DFT results

Task: estimate the HSE06 (partly with r²SCAN force constants) + T-matrix and Boltzmann transport result for a Ta_Si center in elemental silicon-I (1×10²⁰ cm⁻³ defects in the +1 charge state, Ta displaced from the lattice site on relaxation, without phonon–carrier scattering) (remark: the same calculation in r2SCAN missed its lab check on dopants that give free carriers; from a small supercell, whose images affect the defect strongly).
Answer: lattice thermal conductivity κL at room temperature in the mass-only approximation for defect scattering 63.7 W/m-K and lattice thermal conductivity at room temperature with defect scattering from force-constant changes only 82.4 W/m-K

Q: What does r²SCAN with semicore states give for a Zn atom (bonded to 5 O at 1.91 to 2.45 Å) in a-InZnO (In:Zn = 1:1) (defect-free, melt-quenched sample 2) (remark: such values missed their lab check; a learned potential made the glass)?
A: The ⁶⁷Zn quadrupole coupling C_Q (eQV_zz/h) is 21.8 MHz.

Q: What does r²SCAN with HSE06 band edges give for a Re_Ga center in zinc blende gallium monoarsenide (remark: spin-orbit coupling matters here, and is left out; less sure for a partly filled d or f shell)?
A: The (+/0) level relative to the valence band maximum is 0.27 eV and the (+/0) level's depth below the conduction band minimum is 1.09 eV.

Q: What does HSE06 on r²SCAN geometries give for an O atom (bonded to 3 In at 2.07 to 2.11 Å) in amorphous oxide with a metal composition of In:Ga:Zn = 2:1:1 (defect-free, melt-quenched sample 3) (remark: such values missed their lab check; a learned potential made the glass)?
A: The ¹⁷O quadrupole coupling constant (C_Q) is 4.01 MHz.